1. IrCaP (P213, no. 198), Au_Ir, substitution level 1/8: PET-OMat-S (machine-learned potential) substitution energy 0.7 eV
2. VMo2Se6 (Cm, no. 8): rev-vdW-DF2 density of states within about 0.4 eV of the Fermi energy 0.428 states/eV per atom
3. Zr2GaC (P63/mmc): PBEsol frequency of the lowest Γ-point optical mode (negative values denote imaginary frequencies) 67.21 cm-1
4. Ta3BaK2O9 (P-3m1, no. 164), V_K^{0}, supercell size: 30 atoms: r2SCAN+SOC density of states within about 0.4 eV of the Fermi energy 0.122 states/eV per atom
5. KGeNO (Pca21): r2SCAN calculated smallest direct gap 3.491 eV
6. AlFe3Si2 (110) (P4/mmm, no. 123), 3.9-Å-thick slab: HSE12s (remark: doubtful: it includes the strain energy of another functional's geometry) surface energy γ -0.2 J m⁻²
7. Au2YMg (P63/mmc, no. 194), Cd_Mg, substitution level 1/8: r2SCAN substitution energy 0.4 eV
8. Co2PtNi (I4/mmm), (100) surface, 5.4 Å film: HSE06 calculated electronic band gap 0.0 eV